Calculated properties

LiMgHfB6 (lithium magnesium hafnium boride) (P-6m2, #187); r²SCAN; theoretical density: 5.37 g cm⁻³; energy above the convex hull of competing phases: 83 meV/atom; cohesive energy (E_coh): 5.62 eV/atom; N(EF): 0.15 per eV per atom
TlBiW2O8 (C2/c); r²SCAN+rVV10; rigidity modulus: 39 GPa; tensile modulus: 103 GPa
AgCdSCl (P4/mmm), (210) surface; r²SCAN; ionization potential: 5.26 eV
boron oxide (Pbca, #61); r²SCAN; theoretical density: 3.13 g cm⁻³; energy above the convex hull of competing phases: 44 meV/atom; cohesive energy (E_coh): 6.68 eV/atom [measured: B2O3 (amorphous): density 1.8 g/cm³ (ambient conditions); B2O3 (phase not stated): cohesive energy 6.467 eV per atom (heats of formation)]
CH2O2F2·HF (P-1, #2); r²SCAN+rVV10; bulk elastic modulus: 8 GPa
KCaICl4 (Imma, #74); HSEsol; calculated smallest direct band-gap energy Eg,dir: 3.69 eV; theoretical density: 2.56 g cm⁻³
Ca2InS3 (calcium indium sulfide) (P-3m1, #164), (10-11) face; r²SCAN+rVV10; surface formation energy: 0.40 J/m2
2H-silicon carbide; HSE06; calculated smallest direct band-gap energy Eg,dir: 5.07 eV [measured: SiC (3C, F-43m): smallest direct gap 6.0 eV (298 K)]
ordered TaW0.5Mo1.5 (P-3m1, #164); r²SCAN; calculated band gap: 0.00 eV
La2AgSn3 intermetallic (P3m1, #156); r²SCAN; calculated band gap: 0.00 eV
Pt2GeP2S (P21, #4); HSE06; calculated smallest direct band-gap energy Eg,dir: 1.83 eV; theoretical density: 9.57 g cm⁻³; energy above the convex hull of competing phases: 19 meV/atom
HfGeSi (Cmcm); r²SCAN; volume per atom: 17.1 Å^3/atom
BaThO3 (R3c); HSE06; magnetization M: 0.00 Bohr magnetons per atom
ZnVN2 (zinc vanadium nitride) (I-42d, #122); r²SCAN; formation energy: -0.69 eV/atom
Cu3NiPd2O6 (copper nickel palladium oxide) (Pmna, #53); r²SCAN; volume per atom: 11.1 Å^3/atom
LiBaAgSiTe4 (I-4, #82), pair: Ag Li; a learned potential; minimum MLIP antisite pair formation energy (cells relaxed with the MLIP, not with DFT): -0.05 eV; machine-learned potential energy difference, lowest competing ordering minus the given structure, in cells relaxed by that potential and not by DFT (smallest cells, or any size if clearly below that structure): -2 meV/atom